We ran HSE06 hybrid DFT on rhombohedral Ca4GeNi4Si3 [R3, rhombohedral] and found that its calculated band gap is 0.0 eV. We ran HSE06+D3(BJ) on triclinic C16H4Cl4N4 [P-1, triclinic] (+1% isotropic strain within the (001) plane) and found that its calculated band gap is 2.4 eV. We ran r2SCAN meta-GGA on La2ZnIrO6 [P21/c] (at 2.5 GPa) and found that its longest distance from La to its first shell of neighbours is 2.768 Å and its change in volume is -1.452 %. We ran r2SCAN meta-GGA on Ta2Pd2GeSi [Pmc21] and found that its formation energy is -0.5 eV per atom. When monoclinic Cd2HgS4Zn [Cm, monoclinic] is calculated with DFT (PBEsol), the calculated band gap is 0.8 eV. When monoclinic GaKS2 [C2, monoclinic] is calculated with r2SCAN meta-GGA, the density is 2.342 g/cm³, the mean distance to the nearest neighbour is 2.497 Å, the lattice constant a is 12.05 Å, the lattice constant b is 6.995 Å, the lattice constant c is 5.986 Å and the β of the conventional cell is 103.6 °. We ran DFT (PBEsol) on trigonal Ag2Mg2Sb4Sr3 [P-3m1, trigonal] (remark: without LO-TO splitting) and found that its highest zone-center phonon is 245 cm⁻¹. We ran SevenNet-l3i5 (machine-learned potential) on rhombohedral AlO6ScY2 [R-3, rhombohedral] and found that its formation energy is -3.4 eV per atom. We ran PBEsol+DMFT on IrCo4Ni3 [C2/m] and found that its largest lasting moment of a d shell in the paramagnet is 1.026 μB, its largest instantaneous moment of a d shell is 1.692 μB and its mass enhancement of the quasiparticles is 2.387. We ran HSE06 hybrid DFT on hexagonal SZr2 [P6_3/mmc, hexagonal] and found that its volume is 20 Å³ per atom. When monoclinic Cu2IrMn3Si6 [C2/m, monoclinic] is calculated with DFT (PBEsol), the bulk modulus is 214 GPa. We ran DFT (PBEsol) on BaLaPd2As2 [P-3m1] and found that its lattice constant a is 4.335 Å, its lattice constant c is 8.661 Å, its density is 7.528 g/cm³ and its mean distance to the nearest neighbour is 2.767 Å. When tetragonal Ni2VZn3 [P4/mmm, tetragonal] (in the NbNi2Zn3 lattice) is calculated with HSE06 hybrid DFT, the calculated band gap is 0.0 eV. When trigonal Cd2Ge2SeTe3 [P3m1, trigonal] (in the Ge2Zn2SeTe3 lattice) is calculated with r²SCAN+rVV10, the mean distance to the nearest neighbour is 2.733 Å and the mean distance from the Cd site to its 3 nearest neighbours is 2.686 Å. We ran DFT-LDA on WNb2S4Se2 [P3m1] (remark: doubtful: it includes the strain energy of another functional's geometry) and found that its formation energy is -1.1 eV per atom. When monoclinic Cd2CsNa2O4Rb [C2, monoclinic] (-2.4% isotropic strain within the (001) plane) is calculated with DFT (PBEsol), the hole mass (harmonic mean over directions) is 1.324 m_e, the energy relative to the unstrained cell is 5.309 meV/atom and the mean in-plane stress, positive in tension is -1.840 GPa. We ran HSE06 hybrid DFT on Mg3SeTe2 [I-4m2] and found that its calculated band gap is 3.0 eV. We ran PET-OMat-S (machine-learned potential) on tetragonal AsGaS4 [I-4, tetragonal] (in the InAsS4 lattice) and found that its bulk modulus is 12 GPa. When tetragonal Al3CoMn2 [P4/mmm, tetragonal] (+3% isotropic strain within the (001) plane) is calculated with DFT-LDA, the magnetic moment is 0.6 μB per atom. We ran DFT-LDA on δ-SnAu [P63/mmc] and found that its density of states within about 0.2 eV of the Fermi level is 0.321 states/eV per atom, its mean Fermi velocity is 11.45 10⁵ m/s, its shear modulus (Hill average) is 24.32 GPa, its Young's modulus (Hill average) is 67.53 GPa, its elastic constant C11 is 120.5 GPa and its elastic constant C12 is 95.47 GPa. Experimentally, it has a Young's modulus of 71 GPa (δ, polycrystal, resonance). We ran DFT (PBEsol) on Co2AgCu2 [I4mm] and found that its lattice constant a is 2.629 Å, its lattice constant c is 17.49 Å, its density is 9.691 g/cm³ and its mean distance to the nearest neighbour is 2.459 Å. We ran N12 on trigonal Ag3Au3In5Pt [P3m1, trigonal] and found that its density of states within about 0.4 eV of the Fermi level is 0.390 states/eV per atom. When rhombohedral BiS3Sc [R3c, rhombohedral] is calculated with vdW-DF2, the electron effective mass is 0.83 electron masses. We ran HSE06+D3 on C6I6 [P21/c] (-0.75% biaxial strain in the (001) plane) and found that its calculated band gap is 2.1 eV.